DFT results

| Compound | Case | Theory | Remark | Harmonic O–H bond-stretching wavenumber [cm⁻¹] | O-H bond length [Å] | QTAIM charge of H [e] |
|---|---|---|---|---|---|---|
| interstitial H in amorphous Sn-Zn oxide (Sn:Zn = 1:1) | charge +1, as a hydroxyl whose O is bonded to Sn at 2.02 Å, Sn at 2.12 Å, with the next O 1.39 Å from H | r2SCAN | a learned potential made the glass; this method's wavenumbers just missed their lab check | 2252 | 1.043 | 0.65 |